{"formula": "orthorhombic Ba6Mg7H26", "sg": "Immm", "xc": "DFT (r2SCAN)", "electronic permittivity": 4.11, "ionic permittivity": 9.72, "refractive index": 2.03, "birefringence": 0.023, "reflectance below the gap": 0.115, "electronic polarisability [Å³ per formula unit]": 62.3}
{"formula": "α-GaF3", "measured": "refractive index 1.438 (at 589 nm)", "xc": "hybrid DFT (HSE06)", "electronic permittivity": 2.16, "refractive index": 1.47, "birefringence": 0.008, "reflectance below the gap": 0.036, "electronic polarisability [Å³ per formula unit]": 3.07}
{"formula": "monoclinic BaSr5Te6", "sg": "C2/m", "xc": "hybrid DFT (HSE06)", "electronic permittivity": 5.28, "refractive index": 2.30, "birefringence": 0.007, "reflectance below the gap": 0.155, "electronic polarisability [Å³ per formula unit]": 64.1}
{"formula": "tetragonal Sr2Ca2As2O", "sg": "I4/mmm", "xc": "r2SCAN and r2SCAN+rVV10", "electronic permittivity": 6.77, "ionic permittivity": 11.1, "refractive index": 2.60, "birefringence": 0.098, "reflectance below the gap": 0.198, "electronic polarisability [Å³ per formula unit]": 26.7}
{"formula": "cubic HfO2", "sg": "Fm-3m", "measured": "HfO2 (phase not stated): electronic permittivity 4 (refractive index squared), refractive index 1.95 (infrared)", "xc": "DFT (r2SCAN)", "electronic permittivity": 4.91, "ionic permittivity": 29.9, "refractive index": 2.22, "birefringence": 0.000, "reflectance below the gap": 0.143, "electronic polarisability [Å³ per formula unit]": 4.37}
{"formula": "orthorhombic KNb3O8", "sg": "Cmcm", "xc": "DFT (r2SCAN)", "electronic permittivity": 3.88, "ionic permittivity": 12.6, "refractive index": 1.97, "birefringence": 0.224, "reflectance below the gap": 0.106, "electronic polarisability [Å³ per formula unit]": 21.2}
{"formula": "RbGdTe4", "sg": "P4/nbm", "xc": "r2SCAN+rVV10 and PBEsol", "electronic permittivity": 11.4, "ionic permittivity": 2.85, "refractive index": 3.38, "birefringence": 1.587, "reflectance below the gap": 0.295, "electronic polarisability [Å³ per formula unit]": 39.3}
{"formula": "rhombohedral SnGe7Te8", "sg": "R3m", "xc": "r2SCAN and r2SCAN+rVV10", "electronic permittivity": 36.4, "ionic permittivity": 46.2, "refractive index": 6.04, "birefringence": 0.631, "reflectance below the gap": 0.512, "electronic polarisability [Å³ per formula unit]": 98.3}
{"formula": "orthorhombic BiO(NO3)", "sg": "Pcca", "xc": "r2SCAN and r2SCAN+rVV10", "electronic permittivity": 4.52, "ionic permittivity": 25.2, "refractive index": 2.13, "birefringence": 0.027, "reflectance below the gap": 0.130, "electronic polarisability [Å³ per formula unit]": 9.44}
{"formula": "rhombohedral Sr4SnO6", "sg": "R-3c", "xc": "DFT (r2SCAN)", "electronic permittivity": 3.63, "ionic permittivity": 11.5, "refractive index": 1.90, "birefringence": 0.037, "reflectance below the gap": 0.097, "electronic polarisability [Å³ per formula unit]": 19.0}
{"formula": "orthorhombic Sr2Ta2O7", "sg": "Cmcm", "xc": "DFT (r2SCAN)", "remark": "has imaginary modes", "electronic permittivity": 4.12, "refractive index": 2.03, "birefringence": 0.082, "reflectance below the gap": 0.116, "electronic polarisability [Å³ per formula unit]": 18.8, "highest polar longitudinal frequency [cm-1]": 880}
{"formula": "monoclinic RbCr3O8", "sg": "C2/m", "xc": "r2SCAN+U and HSE06", "electronic permittivity": 3.54, "ionic permittivity": 3.48, "refractive index": 1.88, "birefringence": 0.237, "reflectance below the gap": 0.094, "electronic polarisability [Å³ per formula unit]": 20.5}